Calculated properties

| compound | symmetry | system | functional | result |
|---|---|---|---|---|
| Ta3TiC4 | - | (11-20) film, t_film ≈ 8 Å, surface ∥ parent {110}_cubic, outermost Ta → W | EV93 | work function 3.9 eV |
| Hf6CuTe2 | - | (10-10) film, thickness: approx. 13 Å, indexing: ordered cell, substitution: Sn for outermost Hf | HSE | density of states within about 0.2 eV of the Fermi level 0.396 states/eV per atom |
| Mo3B2 | P4/mbm | As at the Mo position (6-fold site), 1 out of 18 | GGA-PBEsol | density of states within about 0.4 eV of the Fermi level 0.510 states/eV per atom |
| HfPd5Al | P4/mmm | Ti at the Hf position, 25% Ti doping | GGA-PBEsol | density of states within about 0.4 eV of the Fermi level 0.228 states/eV per atom |
| CrNi14Ga | P4/mmm | neutral Ni vacancy (site 2 of 5), 32-atom cell | r²SCAN | mean outward shift of the defect site's first shell of neighbours -0.022 Å; largest shift of a host atom 0.035 Å |
| Nb3WSi2C6 | P3m1 | neutral C vacancy (site 1 of 6), 36 atoms/cell | r²SCAN | mean outward shift of the defect site's first shell of neighbours -0.016 Å; largest shift of a host atom 0.560 Å |
| Li2TlCl3 | Immm | (010) slab, d_slab = 12.8 Å | r²SCAN | ionization energy 6.6 eV |
| CaNiPt3O8 | R-3m | neutral O vacancy (next to 1 Ni and 2 Pt), 26-atom cell | r²SCAN+rVV10 | net spin moment of the cell 4 μB; largest spin moment on one atom 1.699 μB |